Simulation summary

r2SCAN+rVV10 run on Pu2SrCs3Cl9 (space group P-3m1) finished: calculated E_g^SOC = 0.00 eV
r2SCAN+rVV10 run on IrLa4TeS2 (space group P2/m) finished: calculated E_g^SOC = 0.00 eV
HSE06 run on GeSb4Te4 (space group P-3m1) finished: calculated E_g^SOC = 0.17 eV
r2SCAN run on TlTb (space group Pm-3m) (remark: 4f levels left out) finished: calculated E_g^SOC = 0.00 eV
r2SCAN run on Np3AgLi4Se8 (space group R-3m) finished: calculated E_g^SOC = 0.00 eV
HSE06 run on La2Ni4InP3 (space group P-4m2) finished: calculated E_g^SOC = 0.00 eV
r2SCAN run on Au5Ag2La4 (space group P2/m) finished: calculated E_g^SOC = 0.00 eV
r2SCAN run on MoSb2 (space group C2/m) finished: calculated E_g^SOC = 0.00 eV